Within DFT-PBEsol, monoclinic (P21/c) Hf0.5Zr0.5O2 with C on 1.56% of the anion sites and compensating vacancies on 1.56% of the O sites (stress-free, one quasi-random Hf16Zr16CO62 cell) (remark: not checked against measurements) is found to have a shortest lattice parameter of the pseudocubic cell of 5.123 Å, an intermediate-length cell edge in the pseudocubic setting of 5.191 Å and a longest pseudocubic axis of 5.299 Å. Within r2SCAN+rVV10, tetragonal HfO₂:Sc,Mo (P42/nmc, 12.5% Sc and 6.25% Mo relative to all cations) (stress-free, Hf₂₆Sc₄Mo₂O₆₄ SQS supercell, one configuration) (remark: not checked against measurements; the tetragonal cell is distorted, and is tetragonal only on average) is found to have a shortest lattice parameter of the pseudocubic cell of 5.046 Å, an intermediate-length cell edge in the pseudocubic setting of 5.067 Å and a longest pseudocubic axis of 5.160 Å.